First-principles data

At the HSE06-D3(BJ)//r²SCAN+rVV10 level, the reaction HfI4 → HfI3* + I* on amorphous TiO2 with 4.1×10¹⁴ OH/cm² (supercell area of 1.46 nm²) (remark: not checked against measurements; one patch of a glass that a learned potential made; other bonds change too) shows a final-state energy with products adsorbed, relative to reactants at infinite separation of -2.06 eV.
According to HSE06 ΔSCF on r²SCAN geometries, the P–Mg complex (PSi–MgSi) in α-quartz silicon dioxide (space group P3221) (charge -1, atom: O with 1 P at 1.47 Å and 1 Mg at 1.97 Å, 1.5 Å from the defect) (remark: such values missed their lab check) has an O 1s binding energy shift with respect to the pristine bulk of -1.17 eV.
According to DFT (r2SCAN), an O atom (bonded to 2 In and 2 Zn; 3.27 Å from the defect) at interstitial H (charge -1; as a hydroxyl; nearest metals Zn at 2.4 Å, In at 2.5 Å, Zn at 2.7 Å, Zn at 2.7 Å and In at 2.9 Å) in a-In–Ga–Zn–O with cation ratio In:Ga:Zn = 2:1:2 (remark: not checked against measurements; a learned potential made the glass; metals trap two of the electrons, and in HSE06 such forms are almost never as stable as charge +1; includes a lasting rearrangement of the glass; without the cell's charged background, about 0.2 eV higher per unit of positive charge; with the core hole its sign may differ) has a ΔE_B(O 1s, initial state) with respect to the pristine-film O average of 0.59 eV and an initial-state O 1s core-level binding energy shift relative to the same atom in the defect-free structure of 0.23 eV.
According to DFT-LDA, Al0.75Sc0.25N (wurtzite), Ge content 6.25% of cation sites, compensating cation vacancies 2.08% of cation sites (fully relaxed, single Al32Sc12Ge3N48 SQS, single domain) (remark: the same calculation in r2SCAN+rVV10 missed its lab check) has a d33 of 16.9 pm/V, a d31 of -5.8 pm/V, a d15 of -3.3 pm/V and an effective piezoelectric coefficient d33,f of a clamped film along c of 10.56 pm/V.